r²SCAN run on cesium iodide CsI2 (space group C2/m) finished: lowest optical-branch frequency at the BZ center (negative for an imaginary mode) = 14.29 1/cm, average high-frequency dielectric constant = 4.059, n∞ (orientational average) = 2.015
PET-OMAD-S (machine-learned potential) run on strontium tin carbide SrSnC (space group P4/nmm) finished: elastic modulus C44 = 31.20 GPa, Poisson's ratio (Hill) = 0.220, polycrystalline longitudinal elastic wave velocity vl = 4.130 km/s, polycrystalline transverse sound velocity = 2.474 km/s, θD from the mean sound velocity = 288.3 K
AFQMC run on calcium sulfide CaS2 (space group Cmcm) finished: cohesive energy = 4.066 eV/atom
HSE12s run on Sr2AlO3H (space group I4mm), at 6 GPa finished: calculated direct gap Eg,dir = 6.289 eV
HSE run on Ga2 S1 Se2 Te1 Zn1 (space group P1) (remark: doubtful: it includes the strain energy of another functional's geometry) finished: enthalpy of mixing ΔH_mix from the P1 end members ZnGa2SSe3 and ZnGa2STe3 = 7.419 meV atom⁻¹
HSE run on Li3Nb3Fe2OsSn3 (space group Imm2) finished: calculated Eg = 1.07 eV
optB88-vdW run on NbSiAs (space group P4/nmm), on the lattice of NbSiSb (remark: without LO-TO splitting) finished: top zone-centre optical mode = 310 1/cm
HSE run on intermetallic Pt3Rh (space group Cmmm) finished: density of electronic states g(E) within roughly 0.2 eV on either side of the Fermi level = 1.317 states/eV per atom, average vF = 3.875 10⁵ m/s
rev-vdW-DF2 run on barium silver bismuth sulfide Ba2Ag5BiS6 (space group C2/m) finished: hole conductivity effective mass (directional harmonic mean) = 1.122 m_e
BEEF-vdW run on S3 Se3 V1 Zr2 (space group P1) finished: density of electronic states g(E) within roughly 0.4 eV on either side of the Fermi level = 0.418 states/eV per atom, spin polarization near the Fermi level = 82.82 %, largest on-site spin moment = 1.195 μ_B, enthalpy of mixing ΔH_mix from the P-31m end members VZr2S6 and VZr2Se6 = -1.396 meV atom⁻¹
GGA-PBEsol run on intermetallic Mg6Hf2ZrIn3 (space group C2/m) finished: bulk modulus = 72 GPa
r²SCAN run on intermetallic TaMn4Rh (space group F-43m) finished: lowest optical-branch frequency at the BZ center (negative for an imaginary mode) = 104.9 1/cm
MACE-MPA-0+D3(BJ) (machine-learned potential) run on H4GeNCl3 (space group R3), at 0.5 GPa finished: mean atomic volume = 17.4 A^3/atom
r²SCAN run on Hf3Rh6Zn2Ga (space group Immm) finished: theoretical density = 12.36 g/cm^3, average nearest-neighbor distance = 2.693 Å, unit-cell edge length a = 4.413 Å, unit-cell parameter b = 6.222 Å, c-axis lattice parameter = 13.24 Å, mean interatomic distance between zinc and its 8 nearest neighbouring atoms = 2.705 Å
SevenNet-0 (machine-learned potential) run on vanadium niobium molybdenum phosphide VNbMoP3 (space group R3), +1.6% biaxial strain in the (0001) plane, other dimensions held (remark: without LO-TO splitting) finished: top zone-centre optical mode = 307 1/cm
HLE17 run on Sr3PdAl3Ge2 (space group P-62m) (remark: doubtful) finished: density of electronic states g(E) within roughly 0.2 eV on either side of the Fermi level = 0.445 states/eV per atom